Simulation summary

| formula | symmetry | functional | result |
|---|---|---|---|
| hexagonal BPt2Tm | P6222 | DFT (r2SCAN) | D_calc 14.92 g cm⁻³; energy above the lowest-energy combination of other phases -68 meV/atom; density of states at the Fermi level 0.19 per eV per atom |
| cubic NiPSi | P213 | DFT (r2SCAN) | D_calc 4.67 g cm⁻³; cohesive energy per atom 4.37 eV per atom; density of states at the Fermi level 0.588 per eV per atom |